Simulation summary

monoclinic BeNaH3 (P21/c, No. 14) was studied in r2SCAN meta-GGA, where its formation energy per atom equals -0.25 eV/atom.

monoclinic WNb2Se6 (C2/m, No. 12) was studied in r2SCAN+rVV10, where its formation energy per atom equals -0.79 eV/atom.